Calculations on the (110) facet of Nb4VMn5 (space group P4/mmm, #123) (4.2 Å film) with PBEsol (remark: doubtful) yield a theoretical bandgap of 0.00 eV. Calculations on Cu2Ni3Ge2 (space group R-3m, #166) with HSE06 yield a theoretical bandgap of 0.00 eV. With HSE06, we obtain for the (001) surface of Cs2ZrCl4Br2 (space group C2/m) (12.2 Å film) a theoretical bandgap of 4.55 eV. Calculations on Zr2RhCo (space group Cmcm, #63) with HSE06 yield a theoretical bandgap of 0.00 eV. With TM, we obtain for Zr4AsSe2S3 (space group C2/m, #12) a theoretical bandgap of 0.00 eV. With HSEsol, we obtain for HfZrSe6 (space group P-1, #2) a theoretical bandgap of 1.05 eV. With HSE06, we obtain for a thin (100)-oriented layer of SrMgAg (about 9 Å thick (on the ordered crystal's own axes), with Cd for the outermost Ag) a theoretical bandgap of 0.00 eV. Calculations on the (100) facet of YbGa2Al2 (space group I4/mmm, #139) (6.2 Å film) with r2SCAN yield a theoretical bandgap of 0.00 eV.